{"compound": "MnVSe3", "space_group": "P2_1/m, #11", "system": "ε_biax = +2.25% in the (001) plane", "method": "r2SCAN", "net spin moment [μ_B/atom]": 0.00}
{"compound": "Pb2Ti4O9F2", "space_group": "C2/m", "system": "-1% biaxial strain in the (010) plane", "method": "GLLB-SC", "theoretical smallest direct gap [eV]": 4.409}
{"compound": "TaMo", "space_group": "C2/m, #12", "method": "PET-OMAD-S (machine-learned potential)", "Hill-averaged shear modulus G_H [GPa]": 75.91, "VRH Young's modulus [GPa]": 204.3, "Voigt-Reuss-Hill Poisson ratio ν_VRH": 0.346, "longitudinal sound velocity v_l (polycrystalline) [km/s]": 4.790, "polycrystalline transverse sound velocity [km/s]": 2.325, "Debye temperature (elastic) [K]": 306.3}
{"compound": "Hg3ZnS2Se2", "space_group": "P3m1, #156", "method": "MACE-MPA-0 (machine-learned potential)", "second-order elastic constant C44 [GPa]": 11.85, "Voigt-Reuss-Hill Poisson ratio ν_VRH": 0.366, "longitudinal sound velocity v_l (polycrystalline) [km/s]": 2.989, "polycrystalline transverse sound velocity [km/s]": 1.374, "Debye temperature (elastic) [K]": 153.4}
{"compound": "LiNbRhGa", "space_group": "F-43m, #216", "method": "PBEsol", "directional harmonic mean hole mass ⟨1/m_h*⟩⁻¹ [m₀]": 0.254, "Hill-averaged shear modulus G_H [GPa]": 82.20, "VRH Young's modulus [GPa]": 211.9, "second-order elastic constant C11 [GPa]": 228.3, "second-order elastic constant C12 [GPa]": 136.4}
{"compound": "Cu2TeSe6", "space_group": "P-31m, #162", "system": "in the Pd2TeSe6 lattice", "method": "PBEsol", "remark": "doubtful", "electronic density of states near the Fermi level (within about 0.2 eV) [states/eV per atom]": 0.617}
{"compound": "AgBC4PN3", "space_group": "R3m", "system": "-1.2% uniaxial strain along [11-20]", "method": "HSE06", "electron band mass [m₀]": 3.28}
{"compound": "In3AlP3Bi", "space_group": "Pm, #6", "method": "r2SCAN", "density [g/cm^3]": 5.162, "average nearest-neighbor distance [angstrom]": 2.522, "lattice parameter along the a axis [angstrom]": 7.343, "cell parameter along the b axis [angstrom]": 4.218, "unit-cell edge length c [angstrom]": 7.410, "β (conventional cell) [°]": 109.3}
{"compound": "BaV3O8", "space_group": "C2/m, #12", "system": "ε_biax = +2% in the (001) plane", "method": "PET-OMat-S (machine-learned potential)", "strain energy [meV atom⁻¹]": 3.443, "mean biaxial stress (tension positive) [GPa]": 1.696}
{"compound": "platinum triiodide (PtI3)", "space_group": "P321, #150", "method": "PBEsol", "theoretical E_g [eV]": 0.00}
{"compound": "Ag5Ni3", "space_group": "Amm2, #38", "method": "r2SCAN", "density [g/cm^3]": 10.03, "average nearest-neighbor distance [angstrom]": 2.589, "lattice parameter along the a axis [angstrom]": 2.782, "cell parameter along the b axis [angstrom]": 5.756, "unit-cell edge length c [angstrom]": 14.79, "average Ni-site bond length (first coordination sphere) [angstrom]": 2.633}
{"compound": "zircon-type ytterbium arsenate", "system": "uniaxially strained by -3% along [001]", "method": "MS0", "remark": "4f levels left out", "theoretical E_g [eV]": 4.78}
{"compound": "HgAlNO", "space_group": "Pmma, #51", "method": "HSE06", "density [g/cm^3]": 6.716, "average nearest-neighbor distance [angstrom]": 1.861, "lattice parameter along the a axis [angstrom]": 6.242, "cell parameter along the b axis [angstrom]": 3.269, "unit-cell edge length c [angstrom]": 6.243, "average Hg-site bond length (4 nearest neighbors) [angstrom]": 2.581}
{"compound": "Sr3LaRuZnO8", "space_group": "Amm2, #38", "system": "ε_biax = +1.6% in the (100) plane", "method": "r2SCAN", "net spin moment [μ_B/atom]": 0.21}
{"compound": "SnPbMg2Se2Te2", "space_group": "P3m1, #156", "system": "ε_biax = -1% in the (0001) plane", "method": "HSE06", "atomic volume [Å^3/atom]": 31.5}
{"compound": "PbSn4Se5", "space_group": "C2/m, #12", "method": "LDA", "remark": "doubtful: it includes the strain energy of another functional's geometry", "heat of formation [eV atom⁻¹]": -0.43}
{"compound": "sodium hexafluorotantalate (NaTaF6)", "space_group": "P4_2/mcm, #132", "system": "sheared by +2.25% between the [001] and [110] axes", "method": "GLLB-SC", "theoretical E_g [eV]": 10.04}
{"compound": "Ta9Ir", "space_group": "C2/m, #12", "system": "uniaxially strained by -1% along [010]", "method": "r2SCAN", "electronic density of states near the Fermi level (within about 0.2 eV) [states/eV per atom]": 0.861, "strain energy [meV atom⁻¹]": 1.025, "σ (uniaxial, tension positive) [GPa]": -1.859}
{"compound": "NaCuZrS3", "space_group": "Cmcm, #63", "method": "PBEsol", "remark": "doubtful", "electron band mass [m₀]": 0.54}
{"compound": "Sr2CuO2Cl2", "space_group": "I4/mmm", "system": "on the lattice of Ca2CuO2Cl2", "method": "PBEsol", "electronic density of states near the Fermi level (within about 0.2 eV) [states/eV per atom]": 0.112}
{"compound": "Hf3Ti2S5Se5", "space_group": "Cm, #8", "system": "ε_biax = -1% in the (010) plane", "method": "rVV10", "strain energy [meV atom⁻¹]": 1.310, "mean biaxial stress (tension positive) [GPa]": -0.906}
{"compound": "LaLuSbBi", "space_group": "R3m, #160", "method": "r2SCAN", "lattice parameter along the a axis [angstrom]": 4.516, "unit-cell edge length c [angstrom]": 22.01, "density [g/cm^3]": 8.258, "average nearest-neighbor distance [angstrom]": 3.141}
{"compound": "Pd2Cu7Sn3", "space_group": "P3m1", "method": "SevenNet-0 (machine-learned potential)", "remark": "without LO-TO splitting", "top zone-centre optical mode [cm⁻¹]": 174}
{"compound": "Zr2Pt3S3Se7", "space_group": "P3m1, #156", "method": "LDA", "electronic density of states near the Fermi level (within about 0.4 eV) [states/eV per atom]": 0.179}